According to DFT (r2SCAN), the (111) surface of purple gold (AuAl2) (top layer Al, then Au) has a surface energy per unit area of 1.21 J m⁻².
At the r2SCAN+U level, rhombohedral SrMn(CO3)2(0001) in R-3 (top layer a half layer of Mn, then CO3) shows a surface energy per unit area of 0.75 J m⁻².
At the r2SCAN+rVV10 level, monoclinic Pr3RuI3(001) in P21/m (top layer 2 I, then Pr) shows a surface energy per unit area of 0.19 J m⁻².
According to r2SCAN+U, the (100) surface of GdCu3Fe4O12 in Im-3 (ending in half a plane of O over half a plane of Fe, half a plane of O and 2 O) has a surface energy per unit area of 1.55 J m⁻².